DFT results

Q: What does LAK give for delafossite copper tantalum nitride (+2.4% biaxial strain in the (0001) plane)?
A: The elastic strain energy is 17.64 meV atom⁻¹ and the direction-averaged in-plane stress σip (positive for tension) is 8.962 GPa.

Q: What does MACE-MPA-0 (machine-learned potential) give for RuCo3Ge2Si2 (space group Cm) (-3% biaxial strain in the (001) plane, other dimensions held)?
A: The elastic strain energy is 32.04 meV atom⁻¹ and the direction-averaged in-plane stress σip (positive for tension) is -13.89 GPa.

Task: estimate the PET-OMat-S+D3(BJ) (machine-learned potential) result for hexagonal chromium disilicide (+2.4% uniaxial strain along [0001]).
Answer: elastic strain energy 6.271 meV atom⁻¹ and uniaxial stress (+ tensile, − compressive) 7.269 GPa

Task: estimate the LDA result for ordered Sn0.25Si0.75O2 (space group C2/m) (+2% uniaxial strain along [010], other dimensions held) (remark: doubtful: it includes the strain energy of another functional's geometry).
Answer: elastic strain energy 17.91 meV atom⁻¹

Q: What does SevenNet-l3i5 (machine-learned potential) give for Zn4WO7 (space group F-43m) (+2% biaxial strain in the (111) plane, other dimensions held)?
A: The elastic strain energy is 10.12 meV atom⁻¹ and the direction-averaged in-plane stress σip (positive for tension) is 5.694 GPa.

Task: estimate the GFN1-xTB (tight binding) result for wurtzite beryllium telluride (-0.75% biaxial strain in the (0001) plane).
Answer: elastic strain energy 1.623 meV atom⁻¹ and direction-averaged in-plane stress σip (positive for tension) -1.654 GPa

Q: What does GGA-PBEsol give for ordered Sn1.5Ge0.5SiN4 (space group Pm) (-1.5% biaxial strain in the (010) plane)?
A: The elastic strain energy is 6.168 meV atom⁻¹ and the direction-averaged in-plane stress σip (positive for tension) is -4.639 GPa.

Q: What does LDA give for ScIn4GaN6 (space group P3m1) (+1.5% biaxial strain in the (0001) plane, other dimensions held)?
A: The elastic strain energy is 6.536 meV atom⁻¹ and the direction-averaged in-plane stress σip (positive for tension) is 5.022 GPa.

Task: estimate the GGA-PBEsol result for LuInGa2O6 (space group R3) (+0.8% biaxial strain in the (0001) plane).
Answer: elastic strain energy 1.515 meV atom⁻¹ and direction-averaged in-plane stress σip (positive for tension) 2.904 GPa

Task: estimate the SevenNet-l3i5 (machine-learned potential) result for κ-Fe3AlC (space group Pm-3m) (-2.25% biaxial strain in the (110) plane, other dimensions held).
Answer: elastic strain energy 15.35 meV atom⁻¹ and direction-averaged in-plane stress σip (positive for tension) -11.38 GPa

Q: What does PET-OMat-S (machine-learned potential) give for Ba2LaTaO6 (space group R-3) (-2% biaxial strain in the (0001) plane)?
A: The elastic strain energy is 8.093 meV atom⁻¹ and the direction-averaged in-plane stress σip (positive for tension) is -3.787 GPa.

Q: What does EAM (force field) give for CoPtNi (space group P3m1) (+1.5% uniaxial strain along [11-20], other dimensions held)?
A: The elastic strain energy is 2.382 meV atom⁻¹ and the uniaxial stress (+ tensile, − compressive) is 4.096 GPa.

Task: estimate the PET-OMAD-S (machine-learned potential) result for ordered Ba0.75Sr0.25MoO4 (space group P1) (+1.5% biaxial strain in the (010) plane, other dimensions held).
Answer: elastic strain energy 3.036 meV atom⁻¹ and direction-averaged in-plane stress σip (positive for tension) 1.985 GPa

Q: What does MEAM (force field) give for Mn2FeCo3Ni6 (space group Pmm2) (+0.8% biaxial strain in the (001) plane)?
A: The elastic strain energy is 1.071 meV atom⁻¹ and the direction-averaged in-plane stress σip (positive for tension) is 1.886 GPa.

Q: What does Tersoff (force field) give for zinc-blende gallium nitride (space group F-43m) (+1.5% uniaxial strain along [001])?
A: The elastic strain energy is 1.296 meV atom⁻¹ and the uniaxial stress (+ tensile, − compressive) is 2.463 GPa.

Q: What does SevenNet-0 (machine-learned potential) give for Sc6InN7 (space group R-3m) (+1% biaxial strain in the (0001) plane)?
A: The elastic strain energy is 2.640 meV atom⁻¹ and the direction-averaged in-plane stress σip (positive for tension) is 3.603 GPa.

Q: What does Tersoff (force field) give for GeSi2 (space group Cm) (+2% uniaxial strain along [010], other dimensions held)?
A: The elastic strain energy is 4.367 meV atom⁻¹ and the uniaxial stress (+ tensile, − compressive) is 3.337 GPa.

Task: estimate the GGA-PBEsol result for MgCd2Zn3Se6 (space group P31m) (+2.4% uniaxial strain along [1-100], other dimensions held) (remark: doubtful: it includes the strain energy of another functional's geometry).
Answer: elastic strain energy -3.510 meV atom⁻¹

Task: estimate the GGA-PBEsol result for Mg14SnSb (space group Amm2) (+2.4% biaxial strain in the (001) plane, other dimensions held) (remark: doubtful).
Answer: elastic strain energy 7.762 meV atom⁻¹

Q: What does MACE-MPA-0+D3(BJ) (machine-learned potential) give for ordered ScIn0.5Ga0.5O3 (space group P-3m1) (+1.6% biaxial strain in the (0001) plane, other dimensions held)?
A: The elastic strain energy is 7.940 meV atom⁻¹ and the direction-averaged in-plane stress σip (positive for tension) is 6.196 GPa.

Q: What does PET-OMat-S (machine-learned potential) give for AlGaAs2 (space group P-4m2) (-1.6% biaxial strain in the (001) plane)?
A: The elastic strain energy is 4.083 meV atom⁻¹ and the direction-averaged in-plane stress σip (positive for tension) is -1.759 GPa.

Task: estimate the PET-OMat-S (machine-learned potential) result for ZrSi2O6 (space group C222) (-3% uniaxial strain along [010]).
Answer: elastic strain energy 3.270 meV atom⁻¹ and uniaxial stress (+ tensile, − compressive) -1.913 GPa

Task: estimate the PET-OMat-S+D3(BJ) (machine-learned potential) result for CdI2-type hafnium diselenide (+3% biaxial strain in the (0001) plane).
Answer: elastic strain energy 18.41 meV atom⁻¹ and direction-averaged in-plane stress σip (positive for tension) 3.833 GPa

Q: What does MACE-MPA-0 (machine-learned potential) give for a sheet of CdMnCl4 (+2.4% biaxial strain in its plane)?
A: The elastic strain energy is 6.307 meV atom⁻¹ and the mean normal membrane stress (tension positive) is 0.933 N/m.

Task: estimate the GFN1-xTB (tight binding) result for ordered Sn0.375Ge0.625 (space group Cm) (+6.75% shear strain between [010] and [100]).
Answer: elastic strain energy 0.200 meV atom⁻¹ and tangential stress 1.677 GPa

Q: What does PET-OMat-S (machine-learned potential) give for WRuIr2O8 (space group Cmmm) (-1% biaxial strain in the (010) plane)?
A: The elastic strain energy is 4.498 meV atom⁻¹ and the direction-averaged in-plane stress σip (positive for tension) is -6.538 GPa.

Q: What does MACE-MPA-0+D3(BJ) (machine-learned potential) give for RbLaS2 (space group R-3m) (-0.8% uniaxial strain along [0001])?
A: The elastic strain energy is 0.304 meV atom⁻¹ and the uniaxial stress (+ tensile, − compressive) is -0.406 GPa.

Task: estimate the PET-OMat-S (machine-learned potential) result for ordered ZnS0.5Se0.5 (space group P-4m2) (+1.5% biaxial strain in the (110) plane).
Answer: elastic strain energy 2.439 meV atom⁻¹ and direction-averaged in-plane stress σip (positive for tension) 1.175 GPa

Task: estimate the CHGNet 0.3.0 (machine-learned potential) result for ordered Hf0.25Zr0.25Ti0.5Se2 (space group Pmm2) (-1% biaxial strain in the (001) plane).
Answer: elastic strain energy 2.529 meV atom⁻¹ and direction-averaged in-plane stress σip (positive for tension) -1.486 GPa

Task: estimate the AM05 result for Al2NP (space group P3m1) (-2% biaxial strain in the (0001) plane).
Answer: elastic strain energy 8.114 meV atom⁻¹ and direction-averaged in-plane stress σip (positive for tension) -4.466 GPa

Task: estimate the GGA-PBE result for NbAs (niobium arsenide) (space group I4_1md) (+2.4% biaxial strain in the (001) plane, other dimensions held).
Answer: elastic strain energy 23.51 meV atom⁻¹ and direction-averaged in-plane stress σip (positive for tension) 8.544 GPa

Q: What does Stillinger-Weber (force field) give for 18R-ZnS (space group R3m) (+0.5% uniaxial strain along [0001])?
A: The elastic strain energy is 0.095 meV atom⁻¹ and the uniaxial stress (+ tensile, − compressive) is 0.312 GPa.